Q: What does RPBE on rescaled r2SCAN geometries give for an additional O atom in a-WSi2 (in one cell, at the highest saddle of the easiest endless path, with nearby atoms Si 1.71, Si 1.77, Si 1.96, W 2.58 Å away, without zero-point energy) (remark: not checked against measurements; for H in metallic glasses such barriers are mostly above the measured ones; a learned potential made the glass)?
A: The per-atom permeation barrier with respect to gaseous triplet O2 is -0.20 eV.

Q: What does PBEsol on rescaled r2SCAN geometries give for an extra O atom in amorphous Ti35Si22N43 (in one cell, at the highest saddle of the easiest endless path, with nearby atoms Si 1.70, Ti 1.98, Ti 2.09 Å away, without zero-point energy) (remark: not checked against measurements; for H in metallic glasses such barriers are mostly above the measured ones; a learned potential made the glass)?
A: The per-atom permeation barrier with respect to gaseous triplet O2 is -2.41 eV.

Task: estimate the PBEsol on rescaled r2SCAN geometries result for an extra F atom in amorphous Ti37Al27C36 (in one cell, at the highest saddle of the easiest endless path, with nearby atoms Al 1.80, Al 1.81, Al 2.67 Å away, without zero-point energy) (remark: not checked against measurements; for H in metallic glasses such barriers are mostly above the measured ones; a learned potential made the glass).
Answer: Ea,perm (per atom, vs. F2 gas) -2.12 eV and Ea for diffusion 1.79 eV

Task: estimate the r²SCAN result for an additional O atom in a-W2C (in one cell, at the highest saddle of the easiest endless path, with nearby atoms W 1.97, W 2.02, C 2.15, W 2.19, W 2.37 Å away, without zero-point energy) (remark: not checked against measurements; an unconverged hop may be higher; for H in metallic glasses such barriers are mostly above the measured ones; a learned potential made the glass).
Answer: per-atom permeation barrier with respect to gaseous triplet O2 -0.07 eV and Ea for diffusion 2.09 eV

Q: What does RPBE on rescaled r2SCAN geometries give for an additional O atom in a-Ru72B28 (in one cell, at the highest saddle of the easiest endless path, with nearby atoms B 1.41, Ru 2.00, Ru 2.13, Ru 2.33, Ru 2.45 Å away, without zero-point energy) (remark: not checked against measurements; for H in metallic glasses such barriers are mostly above the measured ones; a learned potential made the glass)?
A: The per-atom permeation barrier with respect to gaseous triplet O2 is 1.36 eV and the Ea for diffusion is 1.49 eV.

Q: What does RPBE on rescaled r2SCAN geometries give for an additional N atom in a-Ta2N (in one cell, at the highest saddle of the easiest endless path, with nearby atoms Ta 2.00, Ta 2.03, Ta 2.18, Ta 2.22, Ta 2.54 Å away, without zero-point energy) (remark: not checked against measurements; exchange with the host's own atoms wasn't searched, and may be easier; for H in metallic glasses such barriers are mostly above the measured ones; a learned potential made the glass)?
A: The Ea,perm (per atom, vs. N2 gas) is -0.16 eV and the Ea for diffusion is 1.79 eV.

Task: estimate the RPBE on rescaled r2SCAN geometries result for an additional Cl atom in a-Ru50Ta50 (in one cell, at the highest saddle of the easiest endless path, with nearby atoms Ru 2.32, Ta 2.39, Ru 2.49, Ru 2.50, Ta 2.60, Ta 2.61 Å away, without zero-point energy) (remark: not checked against measurements; for H in metallic glasses such barriers are mostly above the measured ones; a learned potential made the glass).
Answer: Ea,perm (per atom, vs. Cl2 gas) 3.22 eV and Ea for diffusion 2.04 eV

Q: What does RPBE on rescaled r2SCAN geometries give for an extra Cl atom in amorphous Ta36Si14N50 (in one cell, at the highest saddle of the easiest endless path, with nearby atoms Ta 2.25, N 2.30, Ta 2.31, Ta 2.45, N 2.53, Ta 2.79 Å away, without zero-point energy) (remark: not checked against measurements; for H in metallic glasses such barriers are mostly above the measured ones; a learned potential made the glass)?
A: The Ea,perm (per atom, vs. Cl2 gas) is 3.97 eV.

Q: What does RPBE on rescaled r2SCAN geometries give for an extra Cl atom in amorphous MoN (in one cell, at the highest saddle of the easiest endless path, with nearby atoms Mo 2.24, Mo 2.32, Mo 2.41, Mo 2.43, N 2.44, N 2.47, N 2.56 Å away, without zero-point energy) (remark: not checked against measurements; for H in metallic glasses such barriers are mostly above the measured ones; a learned potential made the glass)?
A: The Ea,perm (per atom, vs. Cl2 gas) is 3.60 eV.

Q: What does RPBE on rescaled r2SCAN geometries give for an extra C atom in amorphous TiSi (mean over cells, without zero-point energy) (remark: not checked against measurements; for H in metallic glasses such barriers are mostly above the measured ones; a learned potential made the glass)?
A: The activation energy of permeation (per atom, from diamond) is 1.41 eV and the Ea for diffusion is 2.05 eV.

Q: What does RPBE on rescaled r2SCAN geometries give for an extra F atom in amorphous TiSi (in one cell, at the highest saddle of the easiest endless path, with nearby atoms Ti 2.10, Ti 2.12, Ti 2.19, Si 2.28 Å away, without zero-point energy) (remark: not checked against measurements; for H in metallic glasses such barriers are mostly above the measured ones; a learned potential made the glass)?
A: The Ea,perm (per atom, vs. F2 gas) is -0.75 eV.

Task: estimate the r²SCAN result for an additional O atom in a-Ir45Ta55 (in one cell, at the highest saddle of the easiest endless path, with nearby atoms Ta 1.96, Ta 2.00, Ta 2.01, Ir 2.19 Å away, without zero-point energy) (remark: not checked against measurements; for H in metallic glasses such barriers are mostly above the measured ones; a learned potential made the glass).
Answer: per-atom permeation barrier with respect to gaseous triplet O2 -1.53 eV and Ea for diffusion 2.49 eV